When conversion of one Mo(C6H6)2(g) with 24 H2O(g) to Mo(s), releasing 12 CO2(g) and 30 H2(g) is calculated with rev-vdW-DF2 (remark: this method missed its lab check, putting depositions too far uphill), the electronic energy change of the reaction, ΔE is 9.58 eV, the reaction free energy ΔG(T = 200 °C, pi = 1 bar for each gas) is -4.26 eV, the reaction free energy ΔG(T = 300 °C, pi = 1 bar for each gas) is -6.06 eV and the reaction free energy ΔG(T = 400 °C, pi = 1 bar for each gas) is -7.95 eV.
When the reaction Ru(CH3)Cp(CO)2(g) + 8 O2(g) → Ru(s) + 6 CO2(g) + 2 CO(g) + 4 H2O(g) is calculated with rev-vdW-DF2 (remark: this method missed its lab check, putting depositions too far uphill), the electronic energy change of the reaction, ΔE is -31.95 eV, the reaction free energy ΔG(T = 200 °C, pi = 1 bar for each gas) is -33.63 eV, the reaction free energy ΔG(T = 300 °C, pi = 1 bar for each gas) is -34.01 eV and the reaction free energy ΔG(T = 400 °C, pi = 1 bar for each gas) is -34.39 eV.